Computed values

With HSE06 hybrid DFT, we obtain for Rb₃KCu₂As₂ (Pm) (on the lattice of Rb3KCu2P2) a calculated energy band gap of 1.9 eV.

With r2SCAN meta-GGA, we obtain for LaGd₃Cd₁₂ (P6̄m2) a calculated energy band gap of 0.0 eV.

Calculations on C5H5BrNO4Re (P-1) (at 2 GPa) with HSE06+D3(BJ) yield a calculated energy band gap of 4.0 eV.

Calculations on V₂Nb₂S₅Se₃ (Pm) (spins alternating (001) planes) with rev-vdW-DF2 yield a calculated energy band gap of 0.0 eV.

Calculations on GaBP₂ (P3m1) with HSE03 yield a calculated energy band gap of 0.6 eV.

Calculations on InAl3N2As2 (Cmm2) with vdW-DF2 yield a calculated energy band gap of 0.0 eV.

Calculations on FePd3B4 (Pmm2) with r2SCAN meta-GGA yield a calculated energy band gap of 0.0 eV.

With GGA-PBEsol, we obtain for Sr₂RhFeGe₂ (P4̄m2) a calculated energy band gap of 0.0 eV.

With r2SCAN+SOC, we obtain for LaIrAg (Imma) a calculated energy band gap of 0.0 eV.

Calculations on Ba2FeCu3Ga10 (Cm) (at 2.5 GPa) with HSE06 hybrid DFT yield a calculated energy band gap of 0.0 eV.

With r2SCAN meta-GGA, we obtain for CSi₄ (Imm2) (+1.5% biaxial strain in the (001) plane) a calculated energy band gap of 0.0 eV. Experiment gives Si0.8C0.2 (alloy, amorphous) a band gap of 2.0 eV (film, plasma-deposited from SiH4 and C2H4).

With DD-PBE0, we obtain for TePCl (P3m1) a calculated energy band gap of 1.4 eV.

Calculations on CBrN (Imm2) with HSE06+D3 yield a calculated energy band gap of 6.4 eV.

With HSE06 hybrid DFT, we obtain for Na₂ThSb₂ (P3̄m1) (+0.75% shear strain between [1-100] and [11-20]) a calculated energy band gap of 1.2 eV.

With HSE06 hybrid DFT, we obtain for Li₂CdSiTe₄ (I4̄2m) (-1.5% uniaxial strain along [001]) a calculated energy band gap of 2.1 eV.

Calculations on Mo2SbTe3 (P-3m1) with HSE06 hybrid DFT yield a calculated energy band gap of 0.0 eV.